Relaxed structures from a DFT study of one Kr atom in amorphous Ga2O3

They can include metastable forms, forms that only their symmetry keeps from distorting, and reference structures, such as a clean host or a free molecule. Many lattices were held, and may come from another functional. Learned potentials proposed many of the starting structures, and made any amorphous part.

A cell of the film with one added Kr (42 Ga, 1 Kr and 63 O atoms), relaxed in r2SCAN+rVV10:
106
Lattice="10.7767 0.0736 0.2596 0.0737 10.7479 0.222 0.2595 0.2242 10.6648" pbc="T T T"
Ga 5.1 0.174 0.182
O 7.616 2.427 0.362
Ga 7.125 6.986 0.446
O 5.42 6.348 0.842
O 10.217 9.288 0.92
O 1.778 2.221 1.159
Ga 10.006 5.49 1.341
Ga 8.272 9.91 1.33
Kr 2.388 4.88 1.378
O 5.176 3.545 1.633
O 6.45 10.357 1.675
Ga 8.759 2.366 1.782
O 7.838 8.073 1.824
O 4.121 0.587 1.939
O 10.07 3.723 1.852
O 2.258 8.006 1.925
Ga 0.414 8.374 1.94
O 8.942 0.548 2.165
Ga 5.296 5.247 2.339
Ga 0.867 2.991 2.541
O 10.548 6.74 2.562
Ga 4.275 2.261 2.693
O 5.111 8.19 3.024
Ga 5.159 10.061 3.088
O 7.933 2.986 3.345
O 6.8 5.757 3.321
Ga 6.887 7.64 3.365
O 0.257 1.61 3.547
O 3.95 5.663 3.5
Ga 3.359 7.521 3.54
O 2.791 2.797 3.689
O 10.805 9.397 3.7
Ga 9.854 0.262 3.779
O 0.856 4.459 3.754
O 5.428 2.228 4.215
Ga 7.933 4.574 4.275
O 2.786 9.148 4.288
Ga 2.62 4.555 4.377
Ga 10.889 6.209 4.369
O 1.891 6.683 4.553
O 9.122 5.825 4.737
O 8.328 0.504 4.836
O 7.724 8.415 4.783
Ga 7.25 2.045 4.918
O 5.348 10.221 4.918
Ga 1.466 1.5 5.006
Ga 1.003 8.956 5.038
O 2.97 0.577 5.48
Ga 4.641 1.286 5.617
O 0.338 10.69 5.572
O 7.702 3.616 5.841
O 10.52 7.639 5.756
Ga 8.74 7.294 5.92
O 4.24 7.479 5.864
Ga 3.726 9.414 5.946
Ga 7.14 9.982 5.908
O 1.04 2.89 6.06
O 2.976 4.863 6.143
O 6.397 0.987 6.392
Ga 2.583 6.727 6.352
O 1.948 8.642 6.686
O 5.656 5.007 6.915
Ga 5.793 6.926 6.898
Ga 9.893 0.255 6.98
O 6.309 8.757 6.983
O 7.669 6.411 7.094
O 4.375 2.279 7.233
O 8.597 9.789 7.207
Ga 4.132 4.072 7.313
Ga 7.412 4.472 7.576
Ga 10.792 3.36 7.707
O 4.169 10.025 7.721
O 1.484 6.424 7.813
O 9.707 1.828 7.872
Ga 5.84 1.573 8.189
O 9.383 4.562 8.168
Ga 0.862 8.208 8.201
O 7.261 2.73 8.502
O 5.048 7.341 8.565
O 10.744 10.018 8.612
O 9.853 7.674 8.749
Ga 5.69 9.101 8.704
O 1.203 3.68 8.854
Ga 8.732 9.18 8.948
O 3.736 4.574 9.029
Ga 3.012 10.329 9.055
Ga 2.045 5.396 9.246
Ga 9.716 5.945 9.314
O 6.274 10.761 9.32
O 1.785 0.816 9.415
Ga 8.68 1.873 9.485
O 6.495 4.95 9.556
O 1.88 8.922 9.63
Ga 4.921 5.949 9.731
O 7.271 8.352 9.711
O 5.096 2.067 10.051
O 3.222 6.664 10.142
Ga 1.335 2.449 10.2
O 0.455 5.858 10.186
O 8.771 10.706 10.164
Ga 10.948 10.783 10.313
O 10.336 1.845 10.547
Ga 6.259 3.416 10.541
O 4.253 9.708 10.466
Ga 3.131 8.269 10.88
O 8.722 5.944 10.96

A cell of the film (42 Ga and 63 O atoms), relaxed in r2SCAN+rVV10:
105
Lattice="10.7767 0.0736 0.2596 0.0737 10.7479 0.222 0.2595 0.2242 10.6648" pbc="T T T"
Ga 4.841 0.16 0.318
O 7.876 2.603 0.311
O 9.664 9.204 0.519
O 1.856 3.177 0.644
Ga 7.239 7.018 0.59
O 5.568 6.323 0.921
O 1.304 9.034 0.999
Ga 8.048 10.086 1.171
Ga 10.036 5.388 1.345
O 5.325 3.471 1.718
O 6.296 10.357 1.705
Ga 8.668 2.4 1.923
O 10.001 3.666 1.885
O 7.849 8.139 1.969
Ga 10.512 8.505 2.016
O 4.012 0.604 2.054
O 8.845 0.569 2.1
Ga 0.999 3.073 2.251
Ga 5.375 5.19 2.362
O 10.46 6.751 2.508
Ga 4.372 2.252 2.837
O 5.157 8.116 3.133
O 0.357 1.547 3.163
Ga 5.058 10.005 3.151
O 0.949 4.597 3.33
O 3.906 5.543 3.363
O 2.725 2.833 3.47
O 7.818 2.96 3.451
O 6.806 5.745 3.453
Ga 6.935 7.637 3.486
O 10.531 9.384 3.615
Ga 9.768 0.326 3.736
Ga 3.656 7.299 3.956
O 2.72 8.947 4.06
Ga 2.547 4.529 4.295
Ga 10.896 6.19 4.284
O 5.33 2.162 4.436
Ga 7.912 4.536 4.397
O 1.926 6.494 4.612
Ga 1.433 1.583 4.726
O 8.245 0.48 4.817
Ga 0.899 8.95 4.843
O 9.202 5.691 4.853
O 7.723 8.331 4.963
O 5.309 10.123 4.968
O 2.913 0.611 5.08
Ga 7.148 2 5.051
O 0.286 10.738 5.437
O 10.532 7.601 5.638
O 0.828 3.02 5.673
Ga 3.519 9.44 5.787
Ga 4.549 1.08 5.859
O 7.655 3.577 5.945
O 4.2 7.396 5.862
Ga 8.794 7.193 6.017
Ga 7.192 9.93 6.045
O 2.997 4.727 6.096
Ga 2.537 6.566 6.408
O 6.419 0.901 6.523
O 1.863 8.583 6.474
O 5.644 5.03 6.949
Ga 10.025 0.236 7.025
Ga 5.776 6.906 7.019
O 6.293 8.721 7.124
O 7.68 6.392 7.212
O 8.697 9.793 7.326
O 4.017 10.301 7.322
O 4.411 2.271 7.361
Ga 4.138 4.062 7.362
Ga 10.836 3.418 7.524
Ga 7.406 4.466 7.671
O 9.835 1.859 7.827
O 1.657 6.392 7.983
O 9.443 4.578 8.146
Ga 0.972 8.202 8.095
Ga 5.92 1.578 8.297
O 7.347 2.719 8.558
O 1.325 3.603 8.605
O 4.999 7.331 8.742
O 9.973 7.676 8.664
O 10.874 10.053 8.747
Ga 5.968 8.91 8.914
Ga 3.493 10.28 9.045
O 3.785 4.656 9.072
O 2.313 8.807 9.204
Ga 9.021 9.292 9.161
Ga 9.775 5.967 9.287
O 5.575 10.666 9.274
Ga 8.898 1.877 9.494
Ga 2.092 5.243 9.515
O 2.263 0.717 9.627
O 6.48 4.944 9.586
O 7.48 8.402 9.845
Ga 1.476 2.374 9.965
Ga 4.889 5.944 9.955
O 8.279 10.918 10.004
O 5.265 2.05 10.16
O 0.468 5.756 10.206
Ga 0.725 10.449 10.271
O 10.622 1.534 10.477
Ga 6.419 3.407 10.583
O 3.167 6.431 10.787
O 4.258 9.471 10.796
O 8.793 5.995 10.943
Ga 2.89 8.223 10.886

A cell of the film with one added Kr (42 Ga, 1 Kr and 63 O atoms), relaxed in r2SCAN+rVV10:
106
Lattice="10.8116 -0.0692 -0.0352 -0.0692 10.5861 -0.1108 -0.0352 -0.1108 10.7491" pbc="T T T"
O 9.661 6.221 -0.072
Ga 1.74 10.189 -0.107
O 6.093 0.879 0.033
Ga 9.835 0.425 0.225
O 10.633 9.198 0.22
Ga 6.909 2.648 0.259
Ga 0.998 3.076 0.273
O 4.442 6.42 0.257
Ga 2.565 6.335 0.502
O 8.49 1.739 0.798
O 1.373 4.964 0.829
Ga 8.249 5.715 1.045
O 7.871 9.712 0.99
O 3.843 2.032 1.06
Ga 4.832 0.22 1.282
O 7.147 7.146 1.253
Ga 5.351 7.24 1.656
O 1.845 9.642 1.657
O 6.243 3.526 1.84
O 4.785 8.967 1.914
O 10.133 0.278 2.155
O 0.542 3.012 2.165
O 2.616 7.056 2.238
Ga 7.885 0.637 2.341
Ga 4.422 3.24 2.332
Ga 0.113 9.239 2.264
Ga 8.066 8.434 2.356
O 9.802 7.671 2.51
O 6.041 0.739 2.673
Ga 1.302 4.638 2.657
O 3.16 4.512 2.827
O 8.637 5.115 2.76
Ga 3.107 8.881 2.785
Ga 10.289 1.851 3.129
Ga 7.519 3.672 3.188
O 5.318 6.221 3.221
O 8.485 2.15 3.452
O 3.504 0.133 3.593
O 8.203 9.927 3.586
Ga 3.515 6.222 3.717
O 4.589 2.509 3.982
Ga 9.552 6.397 3.973
O 0.973 9.2 3.976
O 0.448 5.445 4.066
O 7.656 7.543 4.053
Ga 5.188 0.65 4.311
O 3.442 8.032 4.422
Ga 1.921 0.262 4.483
O 0.384 1.249 4.597
O 6.6 4.257 4.693
Ga 6.559 6.192 4.718
Ga 7.544 9.236 5.135
O 5.725 9.645 5.097
O 2.957 5.528 5.351
Ga 5.287 3.244 5.495
Kr 2.443 2.828 5.649
O 8.344 5.69 5.558
O 10.383 7.149 5.571
O 9.831 2.995 5.827
Ga 0.81 8.756 5.781
O 5.789 1.548 5.903
Ga 1.124 5.866 5.868
Ga 4.448 8.561 5.859
O 5.388 6.859 6.022
O 2.341 10.219 6.027
Ga 10.232 1.243 6.22
O 8.49 0.457 6.534
Ga 8.6 4.059 6.489
O 10.606 9.956 6.594
O 1.786 7.495 6.697
O 8.003 8.422 6.72
Ga 4.053 5.783 6.8
O 4.848 4.132 7.04
Ga 9.047 6.865 6.977
Ga 7.004 1.264 7.232
O 1.156 4.931 7.41
O 0.727 1.691 7.641
O 7.401 3.086 7.604
O 3.98 8.854 7.62
Ga 9.169 9.572 7.696
Ga 2.038 0.388 7.779
O 9.164 5.207 7.854
Ga 1.022 3.397 8.283
O 6.392 0.011 8.358
O 3.674 1.086 8.436
Ga 2.43 7.883 8.368
O 9.859 7.877 8.357
Ga 6.127 4.18 8.459
O 3.703 6.425 8.464
O 6.565 5.893 8.716
O 1.594 9.562 8.818
Ga 4.629 10.09 8.841
O 8.779 10.417 9.292
Ga 5.271 6.931 9.402
O 10.528 3.329 9.617
Ga 9.312 4.648 9.552
O 2.322 3.209 9.672
O 5.476 3.123 9.789
O 5.748 8.65 9.775
Ga 3.851 2.214 9.923
O 1.608 7.219 9.98
Ga 10.568 7.547 9.999
Ga 7.086 9.954 10.006
O 3.593 10.167 10.482
O 7.856 4.191 10.612
O 0.739 1.087 10.712

A cell of the film with one added Kr (42 Ga, 1 Kr and 63 O atoms), relaxed in r2SCAN+rVV10:
106
Lattice="10.8116 -0.0692 -0.0352 -0.0692 10.5861 -0.1108 -0.0352 -0.1108 10.7491" pbc="T T T"
O 9.376 6.28 -0.097
Ga 1.754 10.336 -0.049
O 6.188 0.822 0.198
Ga 7.018 2.572 0.214
Ga 0.926 3.02 0.191
Ga 9.753 0.322 0.255
O 4.168 6.663 0.334
O 10.682 9.217 0.333
Ga 2.332 6.442 0.631
O 1.242 4.967 0.811
O 7.986 9.653 0.847
O 8.575 1.722 0.892
Ga 7.826 5.439 0.878
O 6.987 7.077 1.226
O 4.089 2.2 1.363
Ga 4.851 0.404 1.499
O 6.511 3.755 1.677
Ga 5.209 7.452 1.652
O 1.868 9.923 1.72
O 0.851 2.688 2.047
O 4.692 9.16 2.046
Ga 8.113 8.281 2.114
O 10.052 0.242 2.297
O 2.405 7.26 2.321
Ga 0.165 9.289 2.343
Ga 7.998 0.617 2.397
Ga 4.73 3.571 2.384
Ga 1.515 4.348 2.524
O 8.588 5.013 2.542
O 9.843 7.659 2.496
O 3.295 4.692 2.63
O 6.179 0.942 2.855
Ga 2.936 9.111 3.015
Ga 10.423 1.86 3.132
O 5.161 6.412 3.191
Ga 7.55 3.645 3.395
O 7.935 9.654 3.401
O 8.624 2.146 3.578
Ga 9.604 6.14 3.639
O 3.739 0.28 3.725
O 0.286 4.85 3.722
Ga 3.336 6.362 3.712
O 5.616 3.783 4.046
O 1.064 9.182 3.952
O 7.729 7.116 4.121
Ga 5.502 0.239 4.409
O 0.583 1.445 4.65
Ga 6.306 5.948 4.607
O 3.412 8.127 4.554
Ga 2.441 1.154 4.768
O 3.102 2.798 4.986
Ga 7.785 8.768 4.97
O 7.647 4.668 5.07
O 2.559 5.561 5.16
O 5.995 9.333 5.283
O 10.178 6.145 5.42
Ga 4.788 3.011 5.565
Ga 0.771 4.897 5.56
Ga 1.154 9.192 5.728
O 5.844 1.497 5.773
O 5.091 6.459 5.945
Ga 4.579 8.286 5.936
O 10.216 3.419 6.042
O 2.555 10.447 5.985
O 9.181 8.673 6.116
Ga 10.531 1.572 6.302
Ga 8.64 4.21 6.529
O 8.802 0.843 6.728
Ga 3.475 5.473 6.785
O 1.163 7.705 6.832
O 0.211 10.407 6.876
Ga 10.067 7.115 6.963
O 4.644 4.028 7.112
Ga 7.086 1.345 7.194
O 1.619 4.921 7.281
O 1.22 2.034 7.436
O 7.378 3.198 7.55
Kr 7.095 7.63 7.619
O 3.906 8.809 7.555
Ga 9.422 9.841 7.645
Ga 2.11 0.463 7.801
O 9.226 5.481 7.758
O 6.408 0.053 8.304
O 3.781 1.123 8.363
Ga 1.43 3.54 8.393
O 3.51 6.459 8.376
Ga 2.238 7.884 8.357
Ga 5.969 4.093 8.473
O 9.885 8.124 8.494
Ga 4.59 10.106 8.733
O 1.806 9.632 8.931
O 6.225 5.656 9.309
O 8.809 -0.134 9.374
O 10.705 3.513 9.436
Ga 9.388 4.759 9.445
Ga 4.971 6.932 9.454
O 5.54 2.88 9.761
O 5.52 8.716 9.798
O 2.469 3.111 9.884
O 1.408 7.159 9.96
Ga 7.029 9.945 9.955
Ga 3.939 1.99 10.11
Ga 10.411 7.571 10.151
O 7.991 3.985 10.349
O 0.577 1.071 10.546
O 3.667 0.081 10.661

A cell of the film with one added Kr (42 Ga, 1 Kr and 63 O atoms), relaxed in r2SCAN+rVV10:
106
Lattice="10.8116 -0.0692 -0.0352 -0.0692 10.5861 -0.1108 -0.0352 -0.1108 10.7491" pbc="T T T"
Ga 0.977 2.954 0.026
O 9.161 6.203 0.017
Ga 9.902 0.341 0.215
O 6.31 0.686 0.236
Ga 6.954 2.5 0.281
O 4.585 6.371 0.322
O 0.002 9.208 0.261
O 8.253 9.165 0.501
Ga 2.738 6.668 0.56
O 1.487 5.387 0.819
O 8.566 1.625 0.908
Ga 7.732 5.367 1.092
O 4.104 2.16 1.347
Ga 4.872 0.373 1.427
O 6.994 7.057 1.4
O 1.965 9.879 1.706
O 6.523 3.763 1.767
Ga 5.189 7.404 1.764
O 0.631 3.129 1.917
O 4.859 9.217 2.084
O 10.137 0.26 2.217
O 3.083 7.277 2.313
Ga 8.088 8.28 2.27
Ga 0.264 9.301 2.285
Ga 4.709 3.506 2.442
O 9.883 7.726 2.395
Ga 8.006 0.822 2.523
Ga 1.51 4.697 2.482
O 8.64 5.059 2.72
O 6.168 1.029 2.838
Ga 10.473 1.941 2.949
O 3.314 4.627 2.867
Ga 3.038 9.098 3.047
O 8.017 9.808 3.335
O 5.429 6.316 3.352
Ga 7.486 3.718 3.509
O 8.697 2.262 3.596
O 3.653 0.339 3.707
Ga 9.677 6.332 3.702
O 0.591 5.519 3.848
Ga 3.646 6.318 3.874
O 1.166 8.915 3.878
O 5.608 3.534 4.084
O 7.966 7.431 4.152
Ga 5.398 0.322 4.346
O 0.513 1.434 4.512
O 3.594 8.149 4.617
Ga 2.364 1.187 4.754
Ga 6.61 6.307 4.785
O 7.637 4.747 5.141
Ga 7.823 9.238 5.096
O 5.979 9.477 5.172
O 2.952 2.782 5.255
O 2.943 5.661 5.406
Ga 4.686 3.022 5.61
O 10.07 6.467 5.606
Ga 1.074 5.915 5.687
Ga 1.198 9.04 5.676
O 5.622 1.448 5.815
Ga 10.266 1.143 6.038
Ga 4.765 8.322 6.011
O 2.346 10.474 5.961
O 8.424 0.471 6.247
O 5.642 6.744 6.225
O 10.458 9.821 6.249
O 9.936 3.009 6.372
Ga 8.414 3.947 6.568
O 1.496 7.568 6.72
O 8.092 8.44 6.719
Ga 6.918 1.191 7.093
O 1.473 4.644 7.069
Ga 3.316 5.165 7.139
Ga 9.104 6.946 7.117
O 4.694 3.98 7.19
O 0.734 1.555 7.499
O 3.985 8.954 7.548
O 7.259 2.957 7.618
Ga 9.284 9.624 7.682
Ga 2.231 0.562 7.79
Ga 0.481 3.317 7.789
O 8.946 5.238 7.784
O 6.438 0 8.345
O 3.857 1.185 8.321
Ga 2.494 8.048 8.301
O 3.602 6.439 8.407
Ga 5.988 4.038 8.56
O 9.596 7.98 8.594
O 1.578 9.706 8.656
Ga 4.652 10.133 8.827
O 6.483 5.723 8.921
Kr 0.726 6.18 9.18
O 8.904 -0.015 9.308
O 10.484 3.416 9.435
Ga 5.188 6.877 9.393
Ga 9.168 4.705 9.543
O 2.394 3.144 9.743
O 5.671 8.642 9.713
O 5.475 2.888 9.88
Ga 7.127 9.87 9.89
Ga 3.808 2.055 10.095
O 2.567 8.046 10.235
Ga 9.48 7.85 10.442
O 7.832 3.938 10.468
O 3.711 0.06 10.557
O 0.733 0.999 10.65
Ga 1.817 9.837 10.58

A cell of the film with one added Kr (42 Ga, 1 Kr and 63 O atoms), relaxed in r2SCAN+rVV10:
106
Lattice="10.8116 -0.0692 -0.0352 -0.0692 10.5861 -0.1108 -0.0352 -0.1108 10.7491" pbc="T T T"
Ga 1.152 3.118 0.044
O 6.219 0.744 0.102
Ga 9.937 0.49 0.215
Ga 6.928 2.545 0.203
O 4.757 6.387 0.243
O 10.712 9.267 0.232
Ga 2.916 6.405 0.378
O 8.149 9.225 0.509
O 2.257 4.677 0.725
O 8.489 1.614 0.851
Kr 0.279 6.405 0.882
Ga 7.654 5.439 1.013
O 4.046 2.161 1.208
Ga 4.827 0.353 1.337
O 6.967 7.106 1.505
O 6.494 3.817 1.688
O 1.929 9.813 1.663
Ga 5.157 7.386 1.786
O 0.575 3.188 1.958
O 4.794 9.205 2.051
O 10.085 0.342 2.24
O 3.121 7.118 2.211
Ga 8.01 8.371 2.317
Ga 0.211 9.403 2.323
Ga 4.721 3.45 2.36
Ga 7.976 0.862 2.51
Ga 1.661 4.562 2.552
O 8.624 5.149 2.647
O 9.791 7.91 2.567
O 6.101 1.02 2.734
Ga 10.446 2.005 2.998
Ga 3.013 9.049 2.991
O 3.389 4.489 3.102
O 5.433 6.305 3.398
O 7.902 9.881 3.378
O 8.653 2.333 3.542
Ga 7.47 3.8 3.454
O 3.622 0.322 3.682
Ga 9.651 6.378 3.705
O 0.65 5.547 3.78
Ga 3.652 6.275 3.896
O 1.187 8.943 3.861
O 5.637 3.457 4.009
Ga 5.396 0.286 4.281
O 7.942 7.494 4.256
O 0.513 1.427 4.514
O 3.562 8.119 4.568
Ga 2.362 1.16 4.769
Ga 6.605 6.347 4.842
O 7.639 4.768 5.112
Ga 7.834 9.291 5.187
O 5.954 9.468 5.196
O 2.901 2.751 5.35
O 2.919 5.673 5.449
Ga 4.668 3.009 5.523
O 10.086 6.447 5.551
Ga 1.06 5.881 5.692
Ga 1.24 9.029 5.662
O 5.594 1.427 5.751
Ga 4.704 8.329 5.998
O 2.381 10.452 5.984
O 8.418 0.524 6.098
Ga 10.261 1.197 6.051
O 10.499 9.85 6.201
O 5.59 6.766 6.258
O 10.035 3.05 6.385
Ga 8.489 3.943 6.506
O 1.424 7.551 6.738
O 8.213 8.492 6.835
Ga 6.923 1.176 7.002
O 4.689 3.97 7.102
Ga 9.211 6.959 7.1
O 1.42 4.818 7.248
Ga 3.294 5.137 7.171
O 0.699 1.529 7.542
O 7.294 2.943 7.532
O 3.908 8.84 7.576
O 8.988 5.259 7.708
Ga 9.57 9.552 7.75
Ga 2.217 0.547 7.809
Ga 0.707 3.306 7.958
O 6.46 -0.012 8.272
O 3.908 1.09 8.258
Ga 2.378 7.928 8.329
Ga 6.007 4.023 8.423
O 3.577 6.351 8.499
O 9.975 7.875 8.562
O 1.529 9.68 8.664
O 6.517 5.696 8.762
Ga 4.664 10.06 8.77
O 8.984 -0.096 9.294
O 2.313 2.945 9.335
Ga 5.273 6.875 9.267
O 10.635 3.716 9.524
Ga 9.15 4.798 9.466
O 5.708 8.635 9.644
O 5.447 2.963 9.804
Ga 7.128 9.934 9.836
Ga 3.818 2.034 9.944
O 2.283 7.798 10.205
Ga 9.364 8.02 10.328
O 7.891 3.948 10.448
O 3.662 -0.05 10.502
O 8.705 6.309 10.453
Ga 1.766 9.767 10.558
O 0.766 1.143 10.696

A cell of the film (42 Ga and 63 O atoms), relaxed in r2SCAN+rVV10:
105
Lattice="10.8116 -0.0692 -0.0352 -0.0692 10.5861 -0.1108 -0.0352 -0.1108 10.7491" pbc="T T T"
O 9.643 6.236 -0.077
O 6.08 0.865 0.049
Ga 0.993 3.075 0.235
O 4.431 6.449 0.184
Ga 9.82 0.421 0.291
Ga 6.9 2.646 0.314
O 10.584 9.197 0.254
Ga 2.553 6.321 0.432
O 1.316 4.987 0.766
O 8.474 1.737 0.871
O 7.848 9.741 1.029
O 3.849 1.961 1.121
Ga 8.256 5.695 1.061
O 7.155 7.13 1.235
Ga 4.829 0.189 1.323
Ga 5.349 7.194 1.606
O 1.82 9.563 1.623
O 6.201 3.453 1.93
O 4.833 8.931 1.918
O 0.478 3.047 2.099
O 10.125 0.274 2.237
O 2.604 7.016 2.173
Ga 8.022 8.428 2.349
Ga 0.101 9.229 2.281
Ga 7.862 0.648 2.419
Ga 4.376 3.116 2.466
Ga 1.289 4.644 2.597
O 9.756 7.687 2.567
O 6.004 0.803 2.742
O 3.149 4.481 2.691
Ga 3.118 8.828 2.727
O 8.587 5.097 2.797
Ga 10.336 1.872 3.151
O 5.286 6.201 3.18
Ga 7.497 3.64 3.257
O 3.512 0.065 3.472
O 8.527 2.15 3.534
O 8.1 9.892 3.632
Ga 3.494 6.163 3.655
O 0.398 5.456 3.998
Ga 9.477 6.374 3.978
O 7.554 7.463 4.043
O 0.918 9.315 4.013
O 4.21 2.416 4.191
Ga 5.119 0.591 4.362
O 3.333 7.963 4.369
Ga 2.004 0.315 4.485
O 0.617 1.505 4.608
O 6.442 4.214 4.681
Ga 6.407 6.136 4.767
Ga 7.357 9.073 5.076
O 5.584 9.568 5.138
O 2.895 5.338 5.203
Ga 5.17 3.172 5.547
O 8.195 5.711 5.649
O 10.338 7.084 5.581
Ga 0.712 8.694 5.729
O 5.99 1.551 5.788
Ga 1.11 5.784 5.766
O 9.962 3.201 5.869
Ga 4.236 8.513 5.873
O 5.164 6.756 6.029
O 2.66 10.321 5.953
Ga 10.431 1.445 6.227
Ga 8.615 4.11 6.56
O 1.819 7.5 6.606
O -0.021 10.113 6.617
O 8.077 8.562 6.673
O 8.76 0.726 6.771
Ga 3.754 5.606 6.819
Ga 8.983 6.923 7.012
O 4.693 4.014 7.101
Ga 7.096 1.312 7.234
O 1.579 4.935 7.329
O 1.075 1.832 7.445
O 7.375 3.163 7.61
Ga 2.191 0.377 7.706
O 3.965 8.833 7.682
Ga 9.275 9.721 7.66
O 9.308 5.272 7.868
O 6.447 0.049 8.337
Ga 1.24 3.459 8.268
Ga 2.388 7.891 8.348
O 9.871 7.962 8.321
O 3.772 1.088 8.48
Ga 6.04 4.186 8.452
O 3.651 6.411 8.458
O 6.56 5.883 8.683
O 1.6 9.61 8.786
Ga 4.686 10.084 8.861
Ga 5.247 6.956 9.303
O 8.817 10.415 9.336
O 10.619 3.351 9.488
Ga 9.353 4.639 9.559
O 2.403 3.2 9.738
O 5.803 8.65 9.733
O 5.498 3.147 9.847
O 1.554 7.228 9.937
Ga 3.912 2.173 9.996
Ga 10.522 7.58 9.986
Ga 7.119 9.972 10.003
O 3.605 10.123 10.499
O 7.914 4.156 10.647
Ga 1.714 10.082 10.626
O 0.719 1.082 10.729

A cell of the film (42 Ga and 63 O atoms), relaxed in r2SCAN+rVV10:
105
Lattice="10.8116 -0.0692 -0.0352 -0.0692 10.5861 -0.1108 -0.0352 -0.1108 10.7491" pbc="T T T"
Ga 1.062 3.102 0.008
O 9.278 6.191 0.033
O 6.322 0.641 0.119
Ga 6.975 2.497 0.249
Ga 9.925 0.469 0.265
O 4.507 6.447 0.254
O -0.027 9.33 0.266
O 8.229 9.094 0.437
Ga 2.652 6.638 0.457
O 1.458 5.269 0.637
O 8.527 1.615 0.926
Ga 7.785 5.347 1.066
O 4.136 2.093 1.286
Ga 4.934 0.298 1.357
O 6.977 7.004 1.373
O 6.51 3.757 1.732
Ga 5.169 7.343 1.746
O 1.944 9.87 1.717
O 0.624 3.156 1.919
O 4.812 9.157 2.047
O 10.122 0.315 2.252
O 2.971 7.219 2.263
O 9.86 7.746 2.332
Ga 8.035 8.268 2.264
Ga 0.222 9.34 2.299
Ga 4.691 3.469 2.386
Ga 1.47 4.754 2.404
Ga 8.028 0.804 2.581
O 8.647 5.04 2.709
O 6.166 0.958 2.794
O 3.278 4.592 2.802
Ga 10.465 2.008 2.985
Ga 3.02 9.069 3.023
O 5.38 6.321 3.361
O 8.01 9.771 3.362
Ga 7.444 3.744 3.502
O 8.677 2.305 3.578
O 3.64 0.322 3.709
Ga 9.648 6.355 3.675
O 0.586 5.572 3.784
Ga 3.587 6.285 3.848
O 1.112 8.925 3.876
O 5.558 3.475 4.042
O 7.954 7.398 4.109
Ga 5.399 0.296 4.333
O 0.492 1.431 4.533
O 3.515 8.126 4.602
Ga 2.349 1.19 4.734
Ga 6.582 6.366 4.825
O 7.558 4.752 5.146
Ga 7.863 9.272 5.217
O 5.958 9.434 5.165
O 2.909 2.754 5.373
O 2.869 5.62 5.386
Ga 4.673 3.002 5.603
O 10.064 6.46 5.566
Ga 1.029 5.922 5.683
Ga 1.189 9.063 5.656
O 5.592 1.421 5.811
O 8.373 0.558 5.955
Ga 10.197 1.136 6.045
Ga 4.697 8.332 6.003
O 2.345 10.479 5.955
O 5.476 6.702 6.202
O 10.448 9.814 6.33
O 9.949 3.039 6.363
Ga 8.441 4.022 6.559
O 1.413 7.592 6.743
O 8.002 8.317 6.751
Ga 6.981 1.179 7.014
Ga 3.296 5.17 7.133
Ga 9.192 7.046 7.12
O 4.678 3.981 7.173
O 1.404 4.845 7.239
O 0.727 1.577 7.502
O 7.288 2.959 7.561
O 3.868 8.94 7.566
Ga 2.279 0.641 7.744
Ga 0.508 3.366 7.757
O 9.016 5.303 7.775
Ga 10.315 9.629 8.178
O 6.508 -0.005 8.284
O 3.917 1.139 8.31
Ga 2.394 7.954 8.297
O 3.553 6.419 8.436
Ga 6.011 4.015 8.507
O 9.977 7.842 8.642
O 1.394 9.8 8.611
Ga 4.715 10.087 8.787
O 6.488 5.694 8.909
O 9.114 -0.055 9.298
Ga 5.2 6.864 9.329
O 10.582 3.516 9.414
Ga 9.254 4.758 9.517
O 5.713 8.62 9.62
O 2.464 3.097 9.653
O 5.513 2.883 9.849
Ga 7.237 9.838 9.765
Ga 3.859 2.02 10.066
O 2.201 7.975 10.148
O 7.915 3.934 10.446
O 3.692 -0.043 10.511
Ga 9.562 7.834 10.492
Ga 1.784 9.898 10.612
O 0.774 1.096 10.682
